Within r2SCAN, intermetallic SrYPd6 in P4/mmm is found to have a D_calc of 9.45 g/cm3, an energy relative to competing phases of 80 meV/atom, a cohesive energy of the solid of 4.45 eV/atom and a Fermi-level density of states of 0.50 per eV per atom.

Within PBEsol, SiC: 4H-SiC with 2 Al and 1 C added, and 3 Si removed, in charge state −2, structure 86b194 is found to have a total energy change from the initial state of -0.37 eV.

Si: silicon with 2 B added and 4 Si removed, in charge state −1, structure 46979a was studied in PBEsol, where its total energy change from the initial state equals -0.25 eV.

CeNiBC in P4/nmm was studied in the free ion's multiplets, where its effective magnetic moment of the free f ion at room temperature equals 2.6 μ_B.

Within HSE (25% exact exchange, 33% in cubic BN) defect energies in mass action, BAs grown in a hydrogen ambient (10^−1 bar, 850 °C, anion share 0.5) with Be at a doping level of 10^19.6 cm⁻³ and given a post-growth anneal at 700 °C is found to have a log10 hole carrier concentration (cm-3) of 19.60, a log₁₀ of the solubility C_sol in cm⁻³ of 18.89 and a dopant supersaturation of 0.327 eV.

MgZnCl4 in I-4 was studied in r2SCAN, where its theoretical band gap equals 5.4 eV.

Al2CdS2Se2 in C2 (ion: Mn2+) was studied in r2SCAN+U, scaled to measurement, where its photoluminescence (PL) emission energy of divalent manganese from r2SCAN with a Hubbard U correction equals 2.15 eV.

intermetallic SrThAl4 in P6/mmm was studied in r2SCAN, where its E_f equals -0.4 eV/atom.